According to PET-OMAD-S (machine-learned potential), the (110) surface plane of orthorhombic V₂Rh₃ in Immm (6.5 Å thick film) has a surface energy of 2.26 J m-2.

At the r²SCAN level, the (001) surface plane of cubic V₄CuTe₈ in F4̄3m (10.7 Å thick film) shows a surface energy of 0.37 J m-2.

At the vdW-DF-cx level, the (110) surface plane of beta-nickel pyrophosphate (14.9 Å thick film) (remark: not the ground state; doubtful: it includes the strain energy of another functional's geometry) shows a surface energy of 0.79 J m-2.

According to PET-MAD-S 1.6 (machine-learned potential), the (112̄0) surface plane of rhombohedral In₃Al₂N₄As in R3m (3.5 Å thick film) has a surface energy of 0.81 J m-2.

At the r²SCAN level, the (010) surface plane of orthorhombic Zr₅In in Cmmm (20.4 Å thick film) shows a surface energy of 1.79 J m-2.

At the PBEsol level, the (110) surface plane of tetragonal Co₂NiAg in P4mm (3.7 Å thick film) shows a surface energy of 2.02 J m-2.

At the SevenNet-l3i5 (machine-learned potential) level, the (110) surface plane of cubic MgYNiCu in F4̄3m (11.4 Å thick film) shows a surface energy of 0.74 J m-2.

According to PET-OMat-S (machine-learned potential), the (110) surface of Ca3Mg2Ag in P4/mmm (5.2 Å film) has a surface energy of 0.44 J m-2.

At the r²SCAN+SOC level, the (100) surface plane of monoclinic TaNb₆Mo₂ in C2/m (9.7 Å thick film) (remark: doubtful: it includes the strain energy of another functional's geometry) shows a surface energy of 2.94 J m-2.

At the r²SCAN level, the (100) surface plane of tetragonal FrNa₂SbS₄ in I4̄2m (3.7 Å thick film) shows a surface energy of 0.28 J m-2.

According to PET-OMat-S (machine-learned potential), the (110) surface plane of tetragonal Ta₂MoPd in P4/mmm (11.4 Å thick film) has a surface energy of 2.14 J m-2.

According to PET-OMat-S (machine-learned potential), the (100) surface plane of tetragonal IrNi in I4₁/amd (7.3 Å thick film) has a surface energy of 2.59 J m-2.